{"formula": "bismuthinite (Bi2S3)", "sg": "Pnma", "xc": "G0W0 with spin-orbit coupling", "theoretical electronic band gap [eV]": 1.49, "experiment": "band gap = 1.3 eV (orthorhombic)"}
{"formula": "As2Mg2SeSr2", "sg": "R-3m", "xc": "HSE06", "theoretical electronic band gap [eV]": 2.09}
{"formula": "Cu12Ga3Ni", "sg": "Im-3m", "xc": "r2SCAN-L", "theoretical electronic band gap [eV]": 0.00}
{"formula": "Cl4Ga2Zn", "sg": "P2_1/c", "xc": "HSE06", "theoretical electronic band gap [eV]": 4.51}